optB86b-vdW on r2SCAN geometries gives a Cr_Ti center in TiB2 (P6/mmm) a magnetic moment of Cr of 0 μB.
RPBE on r2SCAN geometries predicts that Cr diffusing by the vacancy mechanism in Ni2Si (Pnma) (substitutional on the Ni site, paired with a Ni vacancy, b < a < c setting) has a magnetic moment of Cr (at the transition state) of 1.92 μB.